Computed values

compound, space group, theory, calculated bandgap [eV]
Al2GaInO6, "R3, no. 146", PW91, 2.98
HfNTi, "Cmmm, no. 65", r²SCAN, 0.00
Rb2PbCl6, Fm-3m, GGA-PBEsol, 1.16
Si3Sn, "P3m1, no. 156", B3LYP, 1.37